Calculated properties

compound & space group & case & theory & remark & result & experimental value \\
\hline
Ti2TaB6 & P6/mmm & - & PBEsol & without LO-TO splitting & maximum zone-center phonon frequency (no LO-TO splitting) 933 cm^-1 & - \\
Ga₂PAs & P3m1 & - & MS-PBEl & - & calculated min. direct gap 1.059 eV & GaP0.5As0.5 (alloy, F-43m): smallest direct gap 2.04 eV (polycrystal, 1e+17 carriers per cm³, 300 K, electroreflectance) \\
TaRu4Al3 & Pmmm & - & LDA & - & atomic volume 13.6 Å3/atom & - \\
VCu7 & Fm-3m & - & PET-OMat-S (machine-learned potential) & without LO-TO splitting & maximum zone-center phonon frequency (no LO-TO splitting) 270 cm^-1 & - \\
Al & - & - & HISS & - & electronic density of states near the Fermi level (within about 0.2 eV) 0.334 states/eV per atom; average band velocity magnitude at E_F 16.45 10⁵ m/s & - \\
AuRhNb₆ & Pm-3 & - & r2SCAN & - & bulk modulus B 205 GPa & - \\
Na₃TeO₃F₃ & R3 & - & r²SCAN+D4 & - & lowest Γ-point phonon frequency excluding acoustic modes (imaginary reported as negative) 134.3 cm^-1; ε_∞ (isotropic average) 2.368; n_∞ (orientational average) 1.539; extraordinary minus ordinary refractive index -0.019 & - \\
orthorhombic TaLaO₄ & - & biaxially strained by -1.2% in the (010) plane & PET-MAD-S 1.6 (machine-learned potential) & - & E(ε) − E(0) 4.716 meV per atom; ⟨σ_∥⟩ (tension positive) -4.703 GPa & - \\